First-principles data

cubic Fe$_7$Co (No. 229); HSE06; lowest optical phonon frequency at Γ (imaginary shown as negative): 144.4 1/cm
tetragonal ordered Sn$_{0.25}$Ge$_{0.5}$Si$_{0.25}$Te$_2$ (No. 81); MACE-MPA-0 (machine-learned potential); lowest optical phonon frequency at Γ (imaginary shown as negative): 23.68 1/cm
zinc-blende ZnS, +0.8% biaxial strain in the (110) plane; PET-MAD-S 1.6 (machine-learned potential); lowest optical phonon frequency at Γ (imaginary shown as negative): 270.9 1/cm; isotropic average of the lattice thermal conductivity tensor at room temperature: 39.50 W m-1 K-1; mean κ$_{lat}$ of the monoisotopic crystal at room temperature: 44.20 W m-1 K-1; vs experiment: unstrained ZnS (zincblende, F-43m): thermal conductivity 26.4 W/(m K) (273 K, mineral)
triclinic ordered AgAl$_{0.5}$Ga$_{0.5}$S$_{0.5}$Se$_{1.5}$ (No. 1); r2SCAN; lowest optical phonon frequency at Γ (imaginary shown as negative): 25.02 1/cm